First-principles data

Within rev-vdW-DF2, interstitial F in the Mo(100) subsurface (F coverage 10.1 atoms/nm² (8 per cell), most weakly bound atom at its most stable site 2.15–4.3 Å below the surface, the rest staying adsorbed) is found to have a vibrational frequency of F in the fixed host (lowest of three modes) of 311 cm⁻¹, a vibrational frequency of F in the fixed host (middle of three modes) of 476 cm⁻¹ and a vibrational frequency of F in the fixed host (highest of three modes) of 517 cm⁻¹.